We ran PBEsol on rescaled r2SCAN geometries on a substrate-free layer, 1.1 nm thick, parallel to the (100) plane of cobalt silicide (CoSi) (space group P2_13, cubic) (20 atomic layers thick, Co/Si termination on both sides, each cut 0.87 Å above the adjacent Co/Si layer, ordered H adsorption on the top side at a coverage of 5.2 atoms/nm²) (remark: functionals differ widely on its moments) and found that its largest atomic magnetic moment is 0.50 μB, its lowest atomic magnetic moment (negative if opposed to the largest) is -0.04 μB and its net sum of the atomic magnetic moments (per 21-atom cell) is 0.42 μB.